{"compound": "CCHCHCHC/TiSi(210) (Si termination, lattice parameters b < c < a)", "method": "r²SCAN+rVV10//rev-vdW-DF2", "remark": "the same calculation in rev-vdW-DF2 missed its lab check", "E_f (vs. CH₄(g), H₂(g)) [eV]": 6.71}
{"compound": "cubic scandium sesquioxide", "system": "scandium-site nickel, on the 8a site with 6 O neighbours at a mean 2.12 Å, in the growth that favours it most, with chemical potentials relative to the elements of -1.31 eV for Ni and -8.01 eV for Sc", "method": "r²SCAN with HSE06 band edges", "remark": "not checked against measurements", "defect formation energy at the valence band maximum (q = +1) [eV]": -0.59, "defect formation energy at the valence band maximum (q = 0) [eV]": 1.13, "defect formation energy at the valence band maximum (q = -1) [eV]": 3.09, "defect formation energy at the valence band maximum (q = -2) [eV]": 8.44, "defect formation energy at the valence band maximum (q = -3) [eV]": 13.65, "energy of defect formation with the Fermi level at the gap centre [eV]": 0.24}
{"compound": "interstitial H in a non-crystalline In-Al-Zn mixed oxide (In:Al:Zn = 3:1:2 by moles of metal)", "system": "charge -1, with H bonded to In at 1.88 Å, In at 1.94 Å, and 2.69 Å from the nearest O", "method": "r2SCAN meta-GGA", "remark": "a learned potential made the glass; this method's wavenumbers just missed their lab check", "largest harmonic wavenumber of the hydrogen vibrations [1/cm]": 1565, "Bader atomic charge of H [e]": -0.48}
{"compound": "monoclinic HfO2", "space_group": "P21/c", "system": "Lu on Hf's site next to Ti on Hf's site, charge -1, atom: Lu with 7 O at 2.14 to 2.33 Å, part of the defect", "method": "HSE06 ΔSCF on r²SCAN geometries", "remark": "such values missed their lab check, which had only other elements", "Lu 4d core-level shift with respect to Lu_Hf in the -1 charge state [eV]": 0.17}
{"compound": "adsorbate-free Co(0001)", "system": "F atom (in F2S; bonded to S; one of 2 alike) of reacted SF4 (split into F2S (on Co) and 2 × F (on Co)), coverage 1.19 per nm²", "method": "RPBE ΔSCF on r²SCAN+rVV10 geometries", "remark": "its lab check passed, but had no case like this; other products may be lower", "F 1s binding energy (referenced to the Fermi level, calibrated to one measured line) [eV]": 684.37}
{"compound": "amorphous SiO₂ with a surface OH density of 4.1 nm⁻²", "system": "band of the O-H stretch of hydrogen-bonded OH bonded to Si (the highest in wavenumber of 3 such; one mode per cell) at the reacting site after the step O-H* + SiMe3(NC4H8) → O-SiMe2(NC4H8)* + CH4, 1.5 nm² cell", "method": "rev-vdW-DF2", "remark": "one small patch, and a learned potential made the glass; the product may have lower forms", "mean internuclear distance r of the bonds taking part in the stretch [Å]": 0.997}
{"compound": "Pt atom inserted into amorphous Al₂O₃", "system": "mean over cells' lowest sites", "method": "r2SCAN meta-GGA", "remark": "not checked against measurements; a learned potential made the glass; inside a band", "(3+/2+) charge transition level above the VBM [eV]": -0.20}
{"compound": "β-Si₃N₄(0001) surface terminated with 6.0 NH₂ and 6.0 NH per nm²", "system": "band of the twist of NH2 bonded to Hf and N (mixed with the rock of NH2 bonded to Hf and N; bend of NH bonded to Hf and N; one mode per cell) at the reacting site after the step N-HfCl3* + N2H4 → N-HfCl2(NHNH2)* + HCl (earlier: HfCl4 binds at N-H and loses Cl as HCl), 1.5 nm² cell", "method": "DFT (PBEsol)", "remark": "such values missed their lab check in r2SCAN+rVV10; the product may have lower forms", "harmonic normal-mode frequency [1/cm]": 1125}
{"compound": "interstitial C atom close to the interface between SiO₂ and 4H-SiC(1-100)", "system": "0.6 Å into the amorphous SiO2 from interface 2, bonded to 1 C + 1 O at charge +2, bonded to 1 C + 2 Si at charge -2", "method": "HISS", "remark": "one site in one model; the same calculation in HSE06 missed its lab check", "effective U for charge state +1 [eV]": 1.41, "effective U for charge state 0 [eV]": 1.36}
{"compound": "otherwise clean 2×1-reconstructed Si(001) surface", "system": "reaction CH3* + H* → CH4(g) (recombinative desorption) at facing atoms of two dimer rows (Si-CH3 and Ge-H), 2.36 nm² cell", "method": "rev-vdW-DF2//r²SCAN+rVV10", "remark": "not checked against measurements; a bare dimer is flat rather than buckled in some state; a structure isn't fully relaxed", "surface reaction energy before desorption of the gaseous product [eV]": 1.48}
{"compound": "sapphire (aluminum(III) oxide)", "system": "complex formed by aluminum-site calcium and oxygen-site nitrogen, in its lowest form at each charge", "method": "DD-r²SCAN", "remark": "not checked against measurements", "lowest eigenvalue of the elastic dipole tensor in charge state 0 (positive for lattice expansion) [eV]": 18.5, "middle principal value of the elastic dipole tensor P_ij at q = 0 (positive = expands the crystal) [eV]": 23.2, "elastic dipole tensor, max. principal value (q = 0, > 0 for expansion) [eV]": 32.4}
{"compound": "AlH2(Me-amd) adsorbed on Al/Cu-terminated θ-CuAl2(101)", "system": "Me-amd: N,N'-dimethylacetamidinate", "method": "r²SCAN+rVV10//rev-vdW-DF2", "remark": "the same calculation in rev-vdW-DF2 missed its lab check", "adsorption energy (negative values indicate binding) [eV]": -1.88, "reaction energy to form it from solid aluminum and gaseous CH₄, NH₃ and H₂ [eV]": 2.88}
{"compound": "H at a subsurface interstitial site of FM Ni(111)", "system": "2.1 H atoms/nm², most stable site 2.15 to 4.3 Å deep", "method": "rev-vdW-DF2", "absorption energy of H relative to ½ H₂(g) (negative = exothermic) [eV]": 0.17}
{"compound": "LiIr3", "space_group": "Imm2", "system": "(100) top surface, current along [001], single crystal with fully diffuse surfaces", "method": "r²SCAN + a Boltzmann size-effect model", "remark": "not checked against measurements; its bulk resistivity comes from a calculation that missed its lab check", "film resistivity ρ at t = 5 nm, T = 295 K [μΩ-cm]": 26.9, "film resistivity ρ at t = 10 nm, T = 295 K [μΩ-cm]": 21.8, "film resistivity ρ at t = 20 nm, T = 295 K [μΩ-cm]": 19.4}
{"compound": "HBr adsorbed on InP(100)-(2×2), ending in P dimers with one H each", "system": "coverage 0.72 per nm², intact", "method": "r²SCAN+rVV10", "remark": "not checked against measurements; at best metastable, as a reacted form is lower in r2SCAN+rVV10", "E_ads (negative for stable adsorption) [eV]": -0.48}
{"compound": "gallium mononitride", "space_group": "F-43m", "system": "in tension along [111], other stresses relaxed", "method": "RPBE", "remark": "not checked against measurements", "engineering strain corresponding to the ideal tensile strength [%]": 12.5}
{"compound": "thermal ALD of Ru on Ru(0001) with an Ru(hfac)2(CO)₂ half-cycle followed by a Si₂H₆ half-cycle", "system": "doses: 10 Pa for 2 s then 100 Pa for 10 s, with 5 s purges, hfac: hexafluoroacetylacetonate", "method": "a mean-field microkinetic model on RPBE//rev-vdW-DF2 (worse than guessing on published processes)", "remark": "this model missed its lab check; the model has no sink for the precursor's carbon, so any that stays limits growth; no growth of Ru, with solid Ru2Si3 favoured; that may be false, as this functional puts deposition too far uphill", "net growth per cycle (GPC) of Ru at 100 °C [atoms/nm²]": 0.00, "net growth per cycle (GPC) of Ru at 200 °C [atoms/nm²]": 0.00, "net growth per cycle (GPC) of Ru at 300 °C [atoms/nm²]": 0.00, "net growth per cycle (GPC) of Ru at 400 °C [atoms/nm²]": 0.00}
{"compound": "amorphous In-Ga mixed oxide with a molar In-to-Ga ratio of 2:1", "system": "H atom (of a hydroxyl; nearest O at 0.986 and 2.37 Å; its O has In at 2.09 Å (which has 6 O), In at 2.32 Å (6 O), In at 2.39 Å (7 O)) at interstitial H (charge -1; as a hydroxyl; nearest metals In at 2.1 Å, In at 2.4 Å, In at 2.4 Å, In at 2.7 Å and In at 2.8 Å)", "method": "LAK on r²SCAN geometries", "remark": "such values missed their lab check, which had only other elements; a learned potential made the glass; the structure isn't a minimum in HSE06; it may ionize in a larger cell; metals trap two of the electrons, and in HSE06 such forms are almost never as stable as charge +1", "²H quadrupole coupling constant C_Q [MHz]": 0.234, "electric-field-gradient (EFG) asymmetry η": 0.09}
{"compound": "the aqueous conversion of [Cd(CH2N5)2(H2O)4] (octahedral, singlet, ligand bound by 2 ring N) to [Cd(CH2N5)2(H2O)3] (square pyramidal, singlet, ligand bound by 2 ring N)", "system": "balanced by liquid water; ligand, in any protonation state: 5-aminotetrazolate", "method": "ωB97M-V/SMD//B3LYP-D4 with 12 explicit outer waters and a learned potential's vibrations", "remark": "not checked against measurements; unsure by about 10 kJ/mol", "ΔG° at 25 °C [kJ mol⁻¹]": 12.0}
{"compound": "amorphous indium tungsten oxide (In:W = 14:1 in atomic ratio) with interstitial hydrogen", "system": "mean over samples", "method": "DD-PBE0", "remark": "a learned potential made the glass; not checked against measurements; single trapped electrons weren't searched, and may be lower in hybrids; some of its traps are shallow in r2SCAN, and may ionise in a larger cell", "E_C − ε(+1/-1) with each charge state at its lowest-energy site [eV]": -0.58}
{"compound": "4-atom Sb nanocluster on the clean (10-10) face of wurtzite-type ZnO", "system": "unreacted with the surface", "method": "HSE06+D3(BJ)//r²SCAN+rVV10", "remark": "the same calculation in r2SCAN+rVV10 missed its lab check; the flat form isn't level", "E(heaped or upright) − E(flat-lying) [eV]": 0.46}
{"compound": "ordered Hf₀.₅Zr₀.₅O₂", "space_group": "Pc", "system": "complex formed by hafnium-site tantalum and hafnium-site yttrium, polar orthorhombic phase, Hf and Zr in alternate (001) planes, charge +1, spin 1/2, about C1 symmetry, nucleus: O with 1 Hf at 2.03 Å, 1 Zr at 2.14 Å, 1 O at 2.33 Å and 1 Y at 2.42 Å, 2.33 Å from the atom with the most spin", "method": "HSE06 hybrid DFT", "remark": "a lower, rearranged state exists", "isotropic ¹⁷O HFCC [MHz]": -43.3, "¹⁷O anisotropic hfi parameter (A∥ − a)/2 [MHz]": -61.0, "¹⁷O NQCC [MHz]": -6.26, "EFG asymmetry (V_xx − V_yy)/V_zz": 0.45, "net unpaired spin inside the atomic Voronoi polyhedron [electrons]": 0.380, "s-orbital spin population in the atom's PAW sphere [electrons]": 0.008}
{"compound": "BF₃ on unpassivated AlN(10-10)", "system": "coverage 1.08 per nm², intact", "method": "r²SCAN+rVV10", "remark": "at best metastable, as a reacted form is lower in r2SCAN+rVV10; a bond of the surface opens", "surface distortion energy [eV]": 1.79, "energy cost of distorting the adsorbate from its free geometry to its adsorbed geometry [eV]": 2.87, "interaction energy between the deformed adsorbate and the deformed surface [eV]": -5.22, "nonlocal dispersion contribution to the adsorption energy [eV]": -0.21, "ΔZPVE upon adsorption [eV]": 0.02, "maximum harmonic frequency of the adsorbate [1/cm]": 1284}
{"compound": "tetragonal SrTiO3", "space_group": "I4/mcm", "system": "Hg on Ti's site, net spin 1 μB at charge -1 and 0 μB at charge -2", "method": "r2SCAN meta-GGA", "remark": "one charge is never the lowest (negative U); depends on the cell's size; may include a distortion of the host itself; such energies were too low in their lab check", "E_em for electron capture at q = -1 (vertical, if radiative) [eV]": 0.79, "vertical valence-band-to-defect transition energy, initial charge -1 [eV]": 1.52}